1. Y3VO6 [R3]: DFT-HSE06 net magnetic moment 0.20 μB/atom
2. VSe2 [P-3m1], ferromagnetic configuration: r2SCAN+D3(BJ) (remark: doubtful) net magnetic moment 0.36 μB/atom
3. Ti3Co5Al2 [P4/mmm]: DFT-PBEsol net magnetic moment 0.21 μB/atom
4. CdFe3O4 [R-3m]: LDA+U net magnetic moment 0.00 μB/atom
5. Fe5Si7 [I4mm]: DFT-r2SCAN net magnetic moment 0.43 μB/atom
6. Co7LiCu4 [Pmm2]: TM net magnetic moment 0.92 μB/atom
7. Fe2Co3 [P3m1]: DFT-r2SCAN net magnetic moment 2.18 μB/atom
8. Pt2Ni [C2/m]: DFT-r2SCAN net magnetic moment 0.54 μB/atom
9. InFeIr2 [Fm-3m], lattice fixed to that of MgFeIr2: DFT (LDA) net magnetic moment 1.02 μB/atom
10. MoAu8 [I4/mmm]: MS0 net magnetic moment 0.28 μB/atom
11. FeZn12 [Im-3]: mBEEF net magnetic moment 0.20 μB/atom
12. Y2MnS4 [Fd-3m]: DFT-PBEsol net magnetic moment 0.71 μB/atom